Computed values

According to r2SCAN + spin-orbit coupling, RhP3 (Im-3) (remark: The undoped crystal's own electrons and holes change the coefficient by 10 μV/K or more up to 10²⁰ per cm³ at 300 K, up to 10²⁰ at 600 K and up to 10²⁰ at 900 K, and the second set's often at heavier doping and lower temperature too. Those values, of which some even have their sign reversed, hang on the overlap, and on giving electrons and holes the same relaxation time. r2SCAN can close a real gap. HSE06 gives these bands no gap) has an intrinsic Seebeck coefficient at 300 K of -25 μV K⁻¹, an intrinsic Seebeck coefficient at 600 K of -18 μV K⁻¹ and an intrinsic Seebeck coefficient at 900 K of -13 μV K⁻¹.